DFT results

compound	method	remark	result
rhombohedral CrGeTe3(0001) on trigonal AgScSe2(10-10)	r2SCAN+rVV10	-	work of separation 0.27 J/m²; shortest distance across 3.66 Å; interface dipole -0.12 eV
lorándite TlAsS2(001) on cubic CdS(100)	r2SCAN+rVV10	-	work of separation 0.47 J/m²; shortest distance across 2.59 Å; interface dipole -0.73 eV
hexagonal NbSe2(0001) on δ-NbN(100)	r2SCAN+rVV10	-	work of separation 1.72 J/m²; shortest distance across 2.71 Å; contact potential 2.80 eV
Au(111) on MgTiO3(10−14) (ilmenite structure)	r2SCAN+rVV10	this method failed a lab check: a work of adhesion's change between two substrates	work of separation 0.68 J/m²; work of adhesion (at most twice the metal's surface energy) 0.68 J/m²; contact angle 117 degrees
Tl(0001)/TaC(110) (rock salt structure) interface	r2SCAN+rVV10	-	work of separation 1.94 J/m²; work of adhesion (at most twice the metal's surface energy) 0.94 J/m²; contact angle 0 degrees; spacing 2.28 Å
cubic SiGe(110) on orthorhombic InS(100)	r2SCAN+rVV10	-	work of separation 1.23 J/m²; shortest distance across 2.21 Å; interface dipole -0.63 eV
tetragonal La2O2Te(102) on cubic PbTiO3(100)	r2SCAN+rVV10	-	work of separation 1.63 J/m²; shortest distance across 1.85 Å; interface dipole -1.06 eV
P42/mnm Ti2N(110) on P63/mmc Ti2AlN(10-10)	r2SCAN+rVV10	-	work of separation 2.83 J/m²; shortest distance across 2.21 Å; contact potential -0.37 eV
orthorhombic GeS(100) on hexagonal Sc2O2S(0001)	r2SCAN+rVV10	-	work of separation 0.37 J/m²; shortest distance across 2.71 Å; interface dipole -0.09 eV
rhombohedral AgScO2(01-12) on 4H SiC(10-10)	r2SCAN+rVV10	-	work of separation 2.28 J/m²; shortest distance across 1.48 Å; interface dipole -1.33 eV
cubic GaN(110) on orthorhombic GeSe(100)	r2SCAN+rVV10	-	work of separation 1.01 J/m²; shortest distance across 2.07 Å; interface dipole 0.12 eV
P63/mcm Nb5N6(10-12) on R-3c AlF3(01-12)	r2SCAN+rVV10	this method failed a lab check: work of separation	work of separation 0.98 J/m²
Mg(0001)/Al-terminated Ta2AlC(0001) (211 MAX structure) interface	r2SCAN+rVV10	-	work of separation 1.96 J/m²; work of adhesion (at most twice the metal's surface energy) 1.33 J/m²; contact angle 0 degrees; spacing 2.50 Å
P63/mcm Ta5N6(0001) on P-3m1 La2O3(0001)	r2SCAN+rVV10	this method failed a lab check: work of separation	work of separation 1.54 J/m²
trigonal Sb2Te(0001) on cubic SrTiO3(110)	r2SCAN+rVV10	this method failed a lab check: work of separation	work of separation 0.35 J/m²
hexagonal CdS(10-10) on InSe(0001) (P6_3/mmc)	r2SCAN+rVV10	-	work of separation 0.32 J/m²; shortest distance across 3.07 Å; interface dipole 0.64 eV
monoclinic ScAl3N4(010) [wurtzite (11-20)] on tetragonal CuGaS2(101)	r2SCAN+rVV10	-	work of separation 1.08 J/m²; shortest distance across 1.90 Å; interface dipole -1.43 eV
Cu(001)/B-terminated ReB2(0001) (rhenium diboride structure) interface	r2SCAN+rVV10	-	work of separation 2.91 J/m²; work of adhesion (at most twice the metal's surface energy) 2.91 J/m²; contact angle 64 degrees; spacing 1.73 Å
bilayer CuF(OH)	r2SCAN+rVV10	-	work of separation 0.961 J/m²; shear stiffness 21.9 GPa/nm; gap between the layers' outermost nuclei 1.012 Å
chalcopyrite MgGeAs2(001) on orthorhombic LaYO3(100)	r2SCAN+rVV10	-	work of separation 1.34 J/m²; shortest distance across 1.95 Å; interface dipole 1.71 eV
CsCl-type YbIn(110) on rhombohedral LaAlO3(11-20)	r2SCAN+rVV10	this method failed a lab check: work of separation	work of separation 1.98 J/m²
Cmcm DyCl3(001) on I4/mcm CsN3(112)	r2SCAN+rVV10	-	work of separation 0.30 J/m²; shortest distance across 2.34 Å; interface dipole 1.49 eV
Ag(001)/Ti2N(111) (anti-rutile structure) interface	r2SCAN+rVV10	-	work of separation 2.26 J/m²; work of adhesion (at most twice the metal's surface energy) 2.26 J/m²; contact angle 42 degrees; spacing 2.19 Å
Fm-3m Co2MnGa(110) on P42/mnm RuO2(100)	r2SCAN+rVV10	-	work of separation 3.10 J/m²; shortest distance across 1.85 Å